First-principles data

- vanadium chromium chloride (VCrCl6), two-dimensional crystal, uniaxially strained in-plane by -0.5%, normal to a shortest lattice vector: r2SCAN meta-GGA ionization energy 6.59 eV
- copper bismuth fluoride (CuBiF4) [#166], pressure: 2.5 GPa: r2SCAN meta-GGA volume 13.6 Å³/atom
- TiPS4, sheet, on the lattice of CrPS4: DFT (PBEsol) net magnetic moment 0.08 μB/atom
- ordered Sn0.2Si0.8C [#119], ε_biax = +0.75% in the (100) plane: DFT (PBE) mean electron effective mass 0.30 m_e